r²SCAN gives a (010)-oriented surface of monoclinic GaAgSeS (Cc) (outermost layer S, subsurface Ga, from the bulk band edges) an EA of 4.7 eV.

r²SCAN predicts that a (0001)-oriented surface of rhombohedral IrSc6O12 (R-3) (outermost layer 3 O, subsurface 3 O and 3 Sc, from the bulk band edges) has an EA of 5.5 eV.

HSE predicts that the (001) surface of SnSe5 (C2/m) (ending in Se over Sn, from the bulk band edges) has an EA of 5.6 eV.

r²SCAN predicts that a (010)-oriented surface of orthorhombic NbCsB2O6 (Pmn21) (outermost layer O, subsurface Cs and Nb, from the bulk band edges) has an EA of 2.3 eV.

HSE gives the (101) surface of Ag2GaBSe4 (I-4) (ending in Ag over Se, from the bulk band edges) an EA of 3.8 eV.

HSE gives a (010)-oriented surface of orthorhombic copper indium sulfide (CuInS2) (Pna21) (outermost layer S, subsurface CuIn, from the bulk band edges) an EA of 4.6 eV. Measurements on CuInS2 (chalcopyrite, I-42d) find an electron affinity of 4.04 eV.

HSE predicts that a (0001)-oriented surface of trigonal molybdenum sulfide selenide (MoSeS) (P-3m1) (outermost layer Se, subsurface Mo, from the bulk band edges) has an EA of 3.8 eV.

HSE gives the (110) surface of Ru2Si3 (Pbcn) (ending in Si over Si and 2 Ru, from the bulk band edges) an EA of 3.9 eV.

r²SCAN+rVV10 gives a (100)-oriented surface of tetragonal ordered CdTe0.5Se0.5 (P-4m2) (outermost layer CdTe, subsurface CdSe, from the bulk band edges) an EA of 4.8 eV.

r²SCAN+U gives a (11-2)-oriented surface of triclinic CoNa3O3 (P-1) (outermost layer Na, subsurface O, from the bulk band edges) an EA of 1.7 eV.

HSE gives a (0001)-oriented surface of rhombohedral yttrium scandate (YScO3) (R-3) (outermost layer Sc, subsurface 3 O, from the bulk band edges) an EA of -1.3 eV.

HSE gives a (110)-oriented surface of orthorhombic ZnCaO2 (Pna21) (outermost layer O, subsurface Zn, O and Ca, from the bulk band edges) an EA of 1.9 eV.

HSE predicts that the (100) surface of LaEr3S6 (P21/m) (ending in S over Er, S and S, from the bulk band edges) (remark: 4f levels left out) has an EA of 3.9 eV.

HSE predicts that a (10-1)-oriented surface of monoclinic AgSeS2O8 (C2/m) (outermost layer O, subsurface 2 O, from the bulk band edges) has an EA of 6.3 eV.

r²SCAN gives the (112) surface of Sr3TiO5 (I4/mcm) (ending in half a plane of Sr4O2 over 2 O, from the bulk band edges) an EA of -0.6 eV.

HSE gives a (110)-oriented surface of orthorhombic PdSr2O3 (Immm) (outermost layer Sr2PdO2, subsurface O, from the bulk band edges) an EA of 1.7 eV.

r²SCAN+rVV10 gives the (100) surface of Cu(OH)F (P21/c) (ending in H over F, from the bulk band edges) an EA of 4.0 eV.

r²SCAN predicts that the (10-14) surface of CaIn2HfO6 (R3) (ending in O over O and O, from the bulk band edges) has an EA of 4.1 eV.

HSE predicts that a (10-12)-oriented surface of hexagonal AgBaSb (P63/mmc) (outermost layer AgSb, subsurface 2 Ba, from the bulk band edges) has an EA of 2.8 eV.

r²SCAN gives the (010) surface of YRhO3 (Pnma) (ending in half a plane of Rh over O, from the bulk band edges) an EA of 4.8 eV.

r²SCAN gives a (021)-oriented surface of monoclinic BiLaO4 (C2/c) (outermost layer a half-occupied layer of O, subsurface O, a half-occupied layer of O and O, from the bulk band edges) an EA of 5.0 eV.

r²SCAN predicts that a (001)-oriented surface of tetragonal Ti3Ba4O10 (I4/mmm) (outermost layer BaO, subsurface TiO2, from the bulk band edges) has an EA of 1.0 eV.

r²SCAN predicts that a (111)-oriented surface of monoclinic TaTi3O8 (P2) (outermost layer O, subsurface O and O, from the bulk band edges) has an EA of 4.3 eV.

HSE gives a (011)-oriented surface of B-type aluminum metaphosphate (P21/c) (outermost layer AlO3, subsurface P, from the bulk band edges) an EA of 1.6 eV.